First-principles data

We ran DFT-r2SCAN on Al4AuCu in I422 (on the lattice of Mg4AuCu) (remark: doubtful) and found that its density of states within about 0.2 eV of the Fermi energy is 0.391 states/eV per atom.

We ran vdW-DF-cx on Zn3Ge3P3SbAs2 in Cm and found that its density of states within about 0.4 eV of the Fermi energy is 0.091 states/eV per atom.

When KNaSe in P4/nmm is calculated with MACE-MPA-0 (machine-learned potential), the C44 is 10.03 GPa, the ν (Hill average) is 0.269, the polycrystalline longitudinal elastic wave velocity vl is 3.643 km s⁻¹, the transverse elastic wave velocity in the polycrystal is 2.047 km s⁻¹ and the elastic-constant Debye temperature TD is 219.4 K.

When SnLi2MgS4 in I-42m is calculated with DFT-r2SCAN, the CBM effective mass is 0.37 m_0.